Calculated properties

According to PBEsol on r2SCAN+rVV10 geometries, a free-standing (0001)-cut membrane of corundum-structured Al2O3 (R-3c) comprising 7 cationic layers (p(2×2), bare surfaces, 1 Sc_Al per 78 Å² cell in the top cation layer, hkl on a = 4.8, b = 4.8, c = 13.0 Å) (remark: the same calculation in r2SCAN+rVV10 missed its lab check) has a segregation energy from the film's middle (negative if favorable) of -0.690 eV per Sc.